Computed values

formula  symmetry  method  result
TiNiP  Pnma  r2SCAN  unsigned quadrupole coupling constant (QCC) of Ni 7.18 MHz; Ni NQR frequency ν_NQR (highest line) 3.59 MHz; Vzz at the P nucleus 2.90 ×10²¹ V/m²; P quadrupolar asymmetry parameter ηQ 0.27
BaGdCl5  C2/c  r2SCAN+rVV10  unsigned quadrupole coupling constant (QCC) of Gd 277 MHz; Gd NQR frequency ν_NQR (highest line) 155 MHz
Cs3Mo2O6F3  P63/mmc  r2SCAN  unsigned quadrupole coupling constant (QCC) of O 1.15 MHz; O NQR frequency ν_NQR (highest line) 0.321 MHz; Vzz at the F nucleus -6.61 ×10²¹ V/m²; F quadrupolar asymmetry parameter ηQ 0.45
LiBe2AsH2  P21/m  r2SCAN  unsigned quadrupole coupling constant (QCC) of Be 0.243 MHz; Be NQR frequency ν_NQR (highest line) 0.124 MHz; Vzz at the As nucleus 1.44 ×10²¹ V/m²; As quadrupolar asymmetry parameter ηQ 0.36; unsigned quadrupole coupling constant (QCC) of As 10.8 MHz; As NQR frequency ν_NQR (highest line) 5.53 MHz
Mn2Au3Al3  P63/mcm  r2SCAN  unsigned quadrupole coupling constant (QCC) of Al 11.6 MHz; Al NQR frequency ν_NQR (highest line) 3.33 MHz
Gd2Fe17N3  R-3m  r2SCAN  unsigned quadrupole coupling constant (QCC) of N 0.959 MHz; N NQR frequency ν_NQR (highest line) 0.735 MHz
CsLaMgI6  P312  r2SCAN+rVV10  unsigned quadrupole coupling constant (QCC) of La 7.19 MHz; La NQR frequency ν_NQR (highest line) 1.54 MHz; Vzz at the Mg nucleus -0.181 ×10²¹ V/m²; Mg quadrupolar asymmetry parameter ηQ 0.00; unsigned quadrupole coupling constant (QCC) of Mg 0.871 MHz; Mg NQR frequency ν_NQR (highest line) 0.261 MHz
LiGaSeS  Cc  r2SCAN  unsigned quadrupole coupling constant (QCC) of Ga 2.38 MHz; Ga NQR frequency ν_NQR (highest line) 1.26 MHz; Vzz at the Se nucleus -24.6 ×10²¹ V/m²; Se quadrupolar asymmetry parameter ηQ 0.76; Vzz at the S nucleus -10.4 ×10²¹ V/m²; S quadrupolar asymmetry parameter ηQ 0.92
NaMnAm3Ti3O12  P1  r2SCAN+U  unsigned quadrupole coupling constant (QCC) of Mn 7.50 MHz; Mn NQR frequency ν_NQR (highest line) 2.14 MHz
Ba2Au2SbAs  P-6m2  r2SCAN+rVV10  unsigned quadrupole coupling constant (QCC) of Sb 289 MHz; Sb NQR frequency ν_NQR (highest line) 86.6 MHz; Vzz at the As nucleus -21.0 ×10²¹ V/m²; As quadrupolar asymmetry parameter ηQ 0.00; unsigned quadrupole coupling constant (QCC) of As 158 MHz; As NQR frequency ν_NQR (highest line) 78.9 MHz
Ag3S2Br2  C2/m  r2SCAN  unsigned quadrupole coupling constant (QCC) of Br 53.2 MHz; Br NQR frequency ν_NQR (highest line) 26.7 MHz
Zr2GaSb3  P-4m2  r2SCAN  unsigned quadrupole coupling constant (QCC) of Ga 45.0 MHz; Ga NQR frequency ν_NQR (highest line) 22.5 MHz